We ran DFT-r2SCAN on Zr<sub>2</sub>AgAl intermetallic (space group P4/mmm) (+1.5% strain applied along the [110] axis) and found that its a-axis length is 3.084 Å, its unit-cell parameter c is 8.189 Å, its density ρ is 6.766 g/cm^3, its nearest-neighbor distance averaged over all atoms is 2.963 Å, its shortest Ag–neighbor distance in the first coordination shell is 3.005 Å and its maximum distance from Ag to its first-shell neighbors is 3.084 Å. We ran DFT-HSE06 on hafnium aluminum silicide (HfAlSi) (space group Fdd2) and found that its V/N is 17.3 A^3/atom. We ran DFT-r2SCAN on Sn<sub>2</sub>Cd<sub>3</sub>S<sub>2</sub>Te<sub>3</sub> (space group C2/m) (same cell size and shape as Sn<sub>2</sub>Ge<sub>3</sub>S<sub>2</sub>Te<sub>3</sub>) and found that its lowest Γ-point phonon frequency excluding acoustic modes (imaginary reported as negative) is -52.59 cm^-1. When ordered Cd<sub>0.25</sub>Zn<sub>0.75</sub>Te<sub>0.75</sub>Se<sub>0.25</sub> (space group Pmm2) is calculated with DFT-HSE06, the density ρ is 5.535 g/cm^3, the nearest-neighbor distance averaged over all atoms is 2.607 Å, the a-axis length is 4.333 Å, the b-axis length is 8.727 Å, the unit-cell parameter c is 6.111 Å and the average distance between Se and its 4 nearest neighbours is 2.529 Å. We ran DFT-HSE06 on potassium titanium hydride (K<sub>2</sub>TiH<sub>5</sub>) (space group P4/mmm) (remark: doubtful: the run may have ended in a false, metastable or unconverged electronic or spin state) and found that its electronic DOS in a window of about ±0.4 eV centered on the Fermi energy is 0.327 states/eV per atom and its largest local magnetic moment (spin contribution) is 0.522 μB. When potassium lanthanum yttrium oxide (K<sub>2</sub>LaYO<sub>4</sub>) (space group P2/m) ([010], [001] shear strain component = +2.25%) is calculated with vdW-DF3-opt2, the theoretical band-gap energy is 3.53 eV. When K<sub>2</sub>CdBrCl<sub>3</sub> (space group Cm) is calculated with PET-OMAD-S (machine-learned potential), the Hill shear modulus is 8.65 GPa, the Hill-averaged Young's modulus is 22.26 GPa, the Γ-point frequency of the computational cell's topmost phonon branch is 229.4 cm^-1, the E<sub>mix</sub> (ref. K<sub>2</sub>CdBr<sub>4</sub> and K<sub>2</sub>CdCl<sub>4</sub>, both C2/m) is 4.913 meV per atom, the isotropic Poisson ratio (VRH) is 0.287 and the polycrystalline P-wave velocity is 3.034 km s⁻¹. We ran vdW-DF3-opt1 on Na<sub>2</sub>TaSBr<sub>5</sub> (space group I4mm) and found that its theoretical minimum vertical band gap is 1.448 eV. When LuAsO4 (space group I41/a) is calculated with MACE-MPA-0 (machine-learned potential), the formation energy from the elements is -2.54 eV atom⁻¹. We ran optPBE-vdW on manganese aluminum (MnAl) (space group Pm-3m) (+0.8% (110) biaxial strain) and found that its electronic DOS in a window of about ±0.2 eV centered on the Fermi energy is 1.090 states/eV per atom, its ⟨v<sub>F</sub>⟩ is 2.499 10⁵ m/s, its spin polarization around the Fermi energy is -82.00 %, its largest local magnetic moment (spin contribution) is 1.855 μB, its total energy per atom referenced to zero strain is 1.146 meV per atom and its ⟨σ<sub>∥</sub>⟩ (tension positive) is 1.704 GPa. Experimentally, unstrained MnAl (τ, P4/mmm) has an ordered moment of 1.94 μB (for Mn). We ran rVV10 on fluorine (F) (space group R-3m) (external pressure of 4.5 GPa) (remark: without LO-TO splitting) and found that its highest phonon wavenumber at q = 0 (without LO–TO splitting) is 891 cm^-1. When Ca<sub>4</sub>AsSbO (space group I4mm) is calculated with PBEsol+D3, the conduction-band effective mass is 0.21 m0.